DFT results

We ran HISS on H interstitial in low-density amorphous InGaZnO4 (5.53 g/cm³) (168-atom sample no. 6, Fermi level at the conduction band minimum, against ½H2) (remark: a learned potential made the glass; not checked against measurements) and found that its site-minimum formation energy, charge +1 is -0.49 eV and its lowest formation energy over sites at charge -1, considering only hydride configurations at -1 is 0.27 eV.

We ran DD-PBE0 on H_i defect in amorphous Ga-Zn oxide, cation ratio Ga:Zn = 5:1 (174-atom sample no. 3, Fermi level at the conduction band minimum, against ½H2) (remark: a learned potential made the glass; not checked against measurements) and found that its site-minimum formation energy, charge +1 is 0.16 eV and its lowest formation energy over sites at charge -1, considering only hydride configurations at -1 is -0.49 eV.

When hydrogen interstitial (H_i) in a-In-Ga-Zn-O with In:Ga:Zn = 2:1:3 (162-atom sample no. 6, Fermi level at the conduction band minimum, against ½H2) is calculated with HSE06 (relaxed in HSE06) (remark: a learned potential made the glass; not checked against measurements), the site-minimum formation energy, charge +1 is -1.37 eV and the lowest formation energy over sites at charge -1, considering only hydride configurations at -1 is 0.93 eV.